First-principles data

HfO6Pb2Ti (space group P4mm, #99); PBE; lowest zone-center optical phonon frequency (negative if imaginary): -62.98 cm-1
vacancy-ordered double perovskite Cl6Cs2Hf; PBE; lowest zone-center optical phonon frequency (negative if imaginary): 36.49 cm-1
Ag2Cd (space group I4/mmm), +0.75% biaxial strain in the (001) plane; PBEsol; lowest zone-center optical phonon frequency (negative if imaginary): 124.4 cm-1
Cs2PbSnI6 (space group P4/mmm); PBE; lowest zone-center optical phonon frequency (negative if imaginary): -41.86 cm-1
ordered Cd0.5Zn0.5Se (space group P3m1, #156), biaxially strained by -0.5% in the (0001) plane; PBEsol; lowest zone-center optical phonon frequency (negative if imaginary): 38.63 cm-1
BN (space group P-6m2, #187), biaxially strained by +4.5% in the (0001) plane; r2SCAN+rVV10; lowest zone-center optical phonon frequency (negative if imaginary): 63.54 cm-1
K3NaLi4S4 (space group P-43m); PET-OMAD-S+D3(BJ) (machine-learned potential); lowest zone-center optical phonon frequency (negative if imaginary): -102.7 cm-1
cubic BiLi3, uniaxial strain ∥ [111]: -2.25%; r2SCAN; lowest zone-center optical phonon frequency (negative if imaginary): 156.6 cm-1